Computed values

| Crystal | Case | Theory | Remark | n-type Schottky barrier with polarisation pointing away from the interface [eV] | Φ$_n$ (P pointing toward the interface) [eV] | Hole barrier height for polarization directed away from the interface [eV] | Hole Schottky barrier height with polarization pointing toward the interface [eV] |
|---|---|---|---|---|---|---|---|
| a shorted capacitor of tetragonal (P4mm) PbTiO3 (001) between Rh(001) electrodes | 16 cation planes thick, ending in TiO2 below and PbO above, fcc Rh strained to fit the film, abrupt single-domain model, polarized toward the top interface | r2SCAN+rVV10 | the same calculation in HSE06 missed its lab check | 0.91 | 0.89 | 1.13 | 1.15 |